Within rev-vdW-DF2, an ordered monolayer of the phosphonic acid C12H24F3O3P (R-PO(OH)2 → RPO3H* + ½ H2, R = 12,12,12-trifluorododecyl) on adsorbate-free Ta(110) surface (remark: this kind of calculation missed its lab check) is found to have a SAM packing density with the lowest energy per adsorbate (3.26 vs 3.72 vs 4.35) of 3.26 molecules/nm².

Within rev-vdW-DF2, an ordered monolayer of the sulfonic acid C12H26O3S (R-SO3H → RSO3* + H*, R = dodecyl, H* on a surface anion) on adsorbate-free AlN(101̄0) (remark: this kind of calculation missed its lab check) is found to have a SAM packing density with the lowest energy per adsorbate (2.59 vs 3.24 vs 4.32) of 3.24 molecules/nm².